1. tetragonal Fe5Ni (P4/mmm, tetragonal): DFT-HSE06 (remark: not the ground state) average volume per atom 12.4 Å³/atom